Within DFT (PBE), ordered In0.5Ga0.5N [R-3m] is found to have a density of 7.744 g/cm³, a mean distance to the nearest neighbour of 2.217 Å, a lattice constant a of 3.177 Å, a lattice constant c of 15.64 Å and a mean distance from the In site to its 6 nearest neighbours of 2.323 Å.
Within PBE+D3(BJ), MoSe2Te2Ti [P-6m2] is found to have a volume of 22.3 Å³/atom.
Within DFT (PBEsol), B2 BePd is found to have a density of states within about 0.2 eV of the Fermi level of 0.412 states/eV per atom and a mean Fermi velocity of 5.996 10⁵ m/s.
FeMnNi3Pd3 [P-4m2] (+1% uniaxial strain along [110]) was studied in DFT (PBE), where its density of states within about 0.2 eV of the Fermi level equals 0.688 states/eV per atom, its spin polarisation near the Fermi level equals -55.09 %, its largest spin moment on one atom equals 3.606 μB, its energy relative to the unstrained cell equals 0.894 meV/atom and its uniaxial stress, positive in tension equals 2.086 GPa.